DFT results

* U₂CaSrO₈ (R-3m, rhombohedral): DFT (r2SCAN) modulus of rigidity 61 GPa, Young's modulus of elasticity 162 GPa
* Mn₃C₂ (R-3c, rhombohedral): DFT (r2SCAN) modulus of rigidity 109 GPa, Young's modulus of elasticity 283 GPa